At the LAK on r2SCAN geometries level, V-substituted β-Ga<sub>2</sub>O<sub>3</sub> (C2/m, V on Ga sites, V/(V+Ga) = 4.17 at.%, 1.6×10²¹ cm⁻³) (periodic neutral impurity centers of C<sub>1h</sub> symmetry, 6 O in the first coordination shell, pristine r2SCAN lattice vectors, non-SOC calculation) (remark: not checked against measurements) shows an rms electron–impurity matrix element times supercell volume at momentum transfer 0.67 Å⁻¹, 1.21 eV from the band edge of 44 eV Å³.